Simulation summary

HSE06 gives Ca on Hf's site next to interstitial H in monoclinic HfO2 [P21/c] (net spin 1 μB at charge +2 and 0 μB at charge +1) (remark: the same atoms are lower as another defect; such values missed their lab check) an effective phonon energy at charge +2, +2/+1 configuration coordinate of 25 meV, a lattice relaxation energy in charge state +1, starting from the relaxed structure of charge state +2 of 1.28 eV, a dimensionless Huang–Rhys coupling constant S for the defect relaxing in charge state +1 from its charge +2 geometry of 38, an effective phonon energy at charge +1, +2/+1 configuration coordinate of 29 meV and a photoluminescence linewidth at 0 K for recombination of a conduction-band electron with the defect in charge state +2 of 0.54 eV. r2SCAN gives a regular Si-Si bond with added H and F near the interface of SiO2 on Si(001) (model 3) (in the silicon, 1.6 Å away from interface 1) (remark: one site in one model; its depth differs with its charge; not checked against measurements) a binding energy of H and F relative to the free atoms (positive = bound), charge 0 in initial and final configurations of 7.04 eV, a binding energy (positive if bound) relative to a free H atom and a free F atom (Fermi level at the VBM of Si) of 7.04 eV, a binding energy (positive if bound) relative to a free H atom and a free F atom (Fermi level at mid-gap of Si) of 7.04 eV and a binding energy (positive if bound) relative to a free H atom and a free F atom (Fermi level at the CBM of Si) of 7.04 eV. HSE06 on r2SCAN+rVV10 geometries gives o-ZrO2 (Pca2_1) anion-codoped with N (1.56% of the anion sites) and H (1.56% of the anion sites) (Zr32O62NH cell at zero stress, most favorable ferroelectric switching path found without constraints in 32 formula units) (remark: not checked against measurements; its saddle is one of uniform reversal) a switching barrier E_b of 37.2 meV per formula unit. optB88-vdW//rev-vdW-DF2 gives AlH2(acac) adsorbed on Al/Cu-terminated θ-CuAl2(101) (acac: acetylacetonate) (remark: the same calculation in rev-vdW-DF2 missed its lab check) an adsorption energy (negative values indicate binding) of -1.64 eV and a formation energy relative to Al(s), CH4(g), H2O(g) and H2(g) of 2.25 eV.